Computed values

When the Pd2Au(001) surface (Cmcm, no. 63) (9.9-Å-thick slab) is calculated with DFT-PBEsol, the electron work function is 5.37 eV.

When an isolated sheet of niobium disulphide (NbS2) (R-3m, no. 166) (1-layer slab) is calculated with DFT (LDA), the electron work function is 5.53 eV.

We ran optB86b-vdW on the IrPtSi2(001) surface (P21/m, no. 11) (18.3-Å-thick slab) and found that its electron work function is 4.91 eV.

When the rock salt lutetium monobismuthide(001) surface (12.3-Å-thick slab) is calculated with DFT-PBEsol, the electron work function is 4.13 eV.

When the Ag2PdO2(010) surface (Immm, no. 71) (11.4-Å-thick slab) is calculated with LAK, the electron work function is 4.88 eV.

When the HfTiNbN3(010) surface (Imm2, no. 44) (6.5-Å-thick slab) is calculated with vdW-DF, the electron work function is 2.53 eV.

When the CuAl2-type Zr2Rh(101) surface (4.2-Å-thick slab) is calculated with DFT-PBEsol, the electron work function is 3.72 eV.

When a sheet of TaAsBr (R3m) (4 layers) is calculated with DFT-r2SCAN (remark: doubtful), the electron work function is 3.99 eV.